B3LYP-D4/C-PCM with 12 explicit outer waters run on monocation [RuI2(H2O)4]⁺ in water solution, octahedral, S = 1/2 finished: mean bond length from Ru to I = 2.775 Å, mean bond length from Ru to water = 2.040 Å, number of hydrogen bonds donated to the outer waters = 7, number of hydrogen bonds accepted from the outer waters = 1